Simulation summary

Formula	Symmetry	System	Theory	Remark	Result
Hg<sub>2</sub>Pb<sub>2</sub>SeTe<sub>3</sub>	Pmm2, #25	-	r²SCAN	-	ΔE<sub>f</sub> -0.27 eV atom⁻¹
Zr<sub>2</sub>Si<sub>3</sub>Ge	Amm2, #38	on the lattice of W2Si3Ge	PBEsol	-	average DOS within approximately ±0.2 eV of the Fermi level 0.522 states/eV per atom
NiPd3Te6	R3m	-	MACE-MPA-0 (machine-learned potential)	without LO-TO splitting	highest optical phonon frequency at Γ 194 1/cm
Ca2La2Pd2CuAg	Cm	at 0.5 GPa	r²SCAN	-	lattice parameter a 8.055 angstrom; lattice parameter b 8.888 angstrom; unit cell dimension c 5.957 angstrom; ρ<sub>calc</sub> 6.142 g/cm^3; average nearest-neighbor distance ⟨d<sub>NN</sub>⟩ 2.903 angstrom; minimum first-shell coordination distance d<sub>min</sub> of Ca 3.055 angstrom
AgTiF<sub>6</sub>	P-1, #2	-	optB88-vdW	-	largest atomic spin magnetic moment 0.598 μ_B
I<sub>2</sub>Br	C2, #5	+1% uniaxial strain along [100]	GLLB-SC	-	effective mass of electrons 0.81 m0
AgPd<sub>2</sub>IrO<sub>6</sub>	R3, #146	-	LDA+U	-	average DOS within approximately ±0.2 eV of the Fermi level 0.666 states/eV per atom
Rb2MgBr2Cl2	I4/mmm	on the lattice of Cs2MgBr2Cl2	HSE06	-	theoretical minimum direct energy gap 5.343 eV
AlPd<sub>7</sub>	I4/mmm, #139	-	MEAM (force field)	-	V/N 14.3 Å³ per atom
CuCsSe	P6<sub>3</sub>/mmc, #194	-	PET-MAD-S 1.6 (machine-learned potential)	-	V/N 28.6 Å³ per atom
In4Al2Sb3As3	P-4m2	+1.2% biaxial strain in the (001) plane	TASK	-	theoretical minimum direct energy gap 0.677 eV
Al<sub>8</sub>AgNi<sub>6</sub>Pt	Cmmm, #65	-	PBEsol	-	V/N 12.5 Å³ per atom
Ni<sub>3</sub>Cu<sub>2</sub>Co<sub>2</sub>	R3m, #160	on the lattice of Co2Pd2Ni3	PBEsol	-	average DOS within approximately ±0.2 eV of the Fermi level 1.149 states/eV per atom; spin polarisation in the vicinity of the Fermi level -68.71 %; largest atomic spin magnetic moment 1.752 μ_B
TlSeO2F	P21/m	-	PBEsol0	-	theoretical bandgap energy 4.65 eV
SnSSe	P6<sub>3</sub>mc, #186	+1% biaxial strain in the (0001) plane	r2SCAN+D3(BJ)	-	frequency of the lowest Γ-point optical mode (negative values denote imaginary frequencies) 23.81 1/cm
Ga<sub>2</sub>Y<sub>2</sub>Sc<sub>3</sub>N<sub>7</sub>	R3m, #160	at 12 GPa	PBEsol	doubtful: the gap is so narrow that the bands may be inverted	hole effective mass m<sub>h</sub>* harmonically averaged over directions 0.572 m0
Al<sub>6</sub>NiCu<sub>3</sub>Co<sub>2</sub>	Pm, #6	-	MS-PBEl	-	average DOS within approximately ±0.4 eV of the Fermi level 0.367 states/eV per atom
CdAuKS<sub>2</sub>	P2/c, #13	-	AM05	doubtful: it includes the strain energy of another functional's geometry	ΔE<sub>f</sub> -0.64 eV atom⁻¹
Ga<sub>2</sub>Au<sub>2</sub>CaSr	P-3m1, #164	-3% uniaxial strain along [0001], other dimensions held	rSCAN	doubtful: the k-mesh, or the interpolation on it, may be too coarse	average DOS within approximately ±0.2 eV of the Fermi level 0.522 states/eV per atom
BiScH<sub>2</sub>ClI<sub>3</sub>	P3m1, #156	-	HSE06+D3	-	theoretical bandgap energy 1.19 eV
CoHgC<sub>4</sub>N<sub>4</sub>Se<sub>4</sub>	I-4, #82	-	LDA	doubtful: it includes the strain energy of another functional's geometry	ΔE<sub>f</sub> 0.35 eV atom⁻¹
Al<sub>3</sub>Sr<sub>3</sub>Si<sub>2</sub>SbO<sub>14</sub>	P321, #150	+0.75% biaxial strain in the (0001) plane	HSE06+BSE	-	lowest direct exciton binding energy 1.054 eV; excitation energy of the lowest-lying bright excitonic state 4.954 eV; 589 nm refractive index with excitonic contributions included 1.790
Sc2GeO5	C2/c	-1% uniaxial strain along [010]	r²SCAN	-	static ε<sub>r</sub> 11.3
K2NiF4-type Ca2GeO4	I4/mmm	+0.75% biaxial strain in the (001) plane	r²SCAN	-	hole effective mass m<sub>h</sub>* harmonically averaged over directions 1.286 m0; strain energy E<sub>s</sub> 0.879 meV/atom; average in-plane stress (tensile positive) 1.953 GPa